DFT results

MACE-MPA-0 (machine-learned potential) run on BaSrTi2Te6 (#187) (remark: doubtful: the cell and its end members may not have kept one structure) finished: energy of mixing from BaTiTe3 and SrTiTe3 in the P63/mmc structure = 2.464 meV/atom